Calculated properties

Within DFT-r2SCAN, phenacite-type Zn<sub>2</sub>GeO<sub>4</sub> is found to have a formation energy of -1.7 eV per atom. Within HSEsol, ZnAl3As3S (space group Pmn21) is found to have a net magnetic moment of 0.0 μB per atom. NaSnBi3 (space group P21/m) was studied in DFT-r2SCAN, where its calculated band gap equals 0.0 eV. TlDySe<sub>2</sub> (thallium dysprosium selenide) (space group R-3m, #166) was studied in r²SCAN+rVV10, where its density equals 7.68 g/cm³ and its energy above competing phases equals -54 meV/atom. As measured, it has a density of 7.44 g/cm³ (α-NaFeO2 type, X-ray). Within r²SCAN+rVV10, Ba5Sb3 (space group P63/mcm) is found to have a formation energy of -1.3 eV per atom. A (1 1 1) slab of Hg<sub>2</sub>Ta<sub>2</sub>O<sub>7</sub> pyrochlore was studied in DFT-r2SCAN, where its surface energy equals 1.1 J/m². OsSiS (space group Pmn2<sub>1</sub>, #31) was studied in DFT-HSE06, where its net magnetic moment equals 0.0 μB per atom. Within DFT-r2SCAN, a (0 3 1) slab of YNbB<sub>4</sub> (yttrium niobium boride) (space group Pmmm, #47) is found to have a surface energy of 2.4 J/m². pyrochlore Y<sub>2</sub>Ge<sub>2</sub>O<sub>7</sub> was studied in DFT-HSE06, where its formation energy equals -2.7 eV per atom. Within r²SCAN+U with the gap of HSE06, with independent particles, Nd<sub>2</sub>WO<sub>6</sub> (neodymium tungsten oxide) (space group C2/c, #15) is found to have a film's extinction coefficient k at 193 nm of 0.74 and a film's refractive index n at 193 nm of 2.38. Within DFT-HSE06, CaCuO<sub>2</sub> (calcium copper oxide) (space group C2/m, #12) (remark: without spin-orbit coupling) is found to have a density-of-states mass of the holes in HSE06 of 5.59 mₑ, a complexity factor of the holes in HSE06 of 3.3, a hole mass in HSE06, in the lightest direction of 0.90 mₑ, a least vertical distance from the holes' band to the next, near its edge, in HSE06 of 0.56 eV, an assured complexity factor of the holes in HSE06 of 3.3 and an assured density-of-states mass of the holes in HSE06 of 5.59 mₑ. Within DFT-r2SCAN, the Ba-Ca-Ga compound BaCaGa<sub>4</sub> (space group P6/mmm, #191) is found to have a density of 4.93 g/cm³, an energy above competing phases of 13 meV/atom, a cohesive energy of 3.16 eV/atom and a states at Fermi level of 0.47 per eV per atom. InSbTe (space group P-3m1, #164) was studied in r²SCAN+rVV10, where its density equals 6.79 g/cm³, its energy above competing phases equals 140 meV/atom, its cohesive energy equals 2.80 eV/atom and its states at Fermi level equals 0.45 per eV per atom. Within DFT-r2SCAN, monoclinic BaIrO<sub>3</sub> (space group C2/m, #12) is found to have a density of 8.94 g/cm³, an energy above competing phases of 11 meV/atom, a cohesive energy of 5.35 eV/atom and a states at Fermi level of 0.31 per eV per atom. Experimentally, BaIrO3 (5H, C2/m) has a density of 9.08 g/cm³ (crystallographic density). CoSc3O6 (space group R-3) (temperature: 300) was studied in Boltzmann equation in r²SCAN, where its mean lattice thermal conductivity in r2SCAN at 300 K equals 20.0 W/(m K), its lattice thermal conductivity in its worst direction at 300 K by the Boltzmann equation in r2SCAN equals 18.19 W/(m K), its ratio of the best direction's lattice thermal conductivity to the worst's at 300 K by the Boltzmann equation in r2SCAN equals 1.15, its mean width of the phonons, as a share of their frequency, at 300 K by the Boltzmann equation in r2SCAN equals 0.84 % and its share of the lattice thermal conductivity that is tunnelling between modes at 300 K by the Boltzmann equation in r2SCAN equals 3.02 %. Within r²SCAN+rVV10, a (1 1 0) slab of La<sub>2</sub>ZrS<sub>5</sub> (lanthanum zirconium sulfide) (space group Pnma, #62) is found to have a surface energy of 0.9 J/m².